- orthorhombic Ir5 Ta3 Ti3 W1 [Cmmm, #65], 2 + 2 superlattice: PBEsol+SOC DOS within ~0.4 eV of E_F 0.748 states/eV per atom
- tetragonal Nb5 Ru1 Si2 [P-4m2, #115]: MS-B86bl DOS within ~0.4 eV of E_F 0.515 states/eV per atom
- CoSn2 [I4/mcm]: HISS DOS within ~0.4 eV of E_F 0.275 states/eV per atom
- rhombohedral B1 Y5 [R-3m, #166]: GGA-PBEsol DOS within ~0.4 eV of E_F 1.390 states/eV per atom
- orthorhombic Cu5 Mn2 Ni5 [Pmc21, #26], 2 + 2 superlattice: GGA-PBEsol DOS within ~0.4 eV of E_F 0.951 states/eV per atom, spin polarization ratio near the Fermi energy -17.36 %, largest single-site spin moment (m_max) 3.139 μ_B
- monoclinic ordered ZrTaPt2Si0.5Ge1.5 [Pm, #6], 1 + 1 superlattice: BEEF-vdW DOS within ~0.4 eV of E_F 0.482 states/eV per atom
- tetragonal Rh6 Sb1 Ta1 [P4/mmm, #123], 1 + 1 superlattice: r²SCAN DOS within ~0.4 eV of E_F 0.617 states/eV per atom
- tetragonal ordered InSb0.5As0.5 [P4/mmm, #123], 1 + 1 superlattice: OFR2 DOS within ~0.4 eV of E_F 0.549 states/eV per atom
- tetragonal Au1 Pd1 Pt1 Zn1 [P4/mmm, #123], 1 + 1 superlattice: r²SCAN DOS within ~0.4 eV of E_F 0.602 states/eV per atom
- inverse Heusler Fe2CoGa: GGA-PBEsol DOS within ~0.4 eV of E_F 0.834 states/eV per atom, spin polarization ratio near the Fermi energy -16.91 %, largest single-site spin moment (m_max) 2.520 μ_B
- trigonal Hf1 Se4 V1 [P-3m1, #164]: GGA-PBEsol DOS within ~0.4 eV of E_F 0.487 states/eV per atom, spin polarization ratio near the Fermi energy 68.63 %, largest single-site spin moment (m_max) 1.659 μ_B
- orthorhombic Ag1 Au1 [Pmma, #51], 1 + 1 superlattice: r2SCAN-L DOS within ~0.4 eV of E_F 0.291 states/eV per atom
- monoclinic Ag1 Au1 V1 [C2/m, #12], 2 + 2 superlattice: GGA-PBEsol DOS within ~0.4 eV of E_F 0.692 states/eV per atom
- Ta2Pd5Ir5 [P2/c], 2 + 2 superlattice: r²SCAN DOS within ~0.4 eV of E_F 0.684 states/eV per atom
- monoclinic ordered In2Te0.5S0.5 [Cm, #8], 1 + 1 superlattice: GGA-PBEsol DOS within ~0.4 eV of E_F 0.320 states/eV per atom
- tetragonal Cd2 O1 Te1 [I-42d, #122]: TPSS DOS within ~0.4 eV of E_F 0.210 states/eV per atom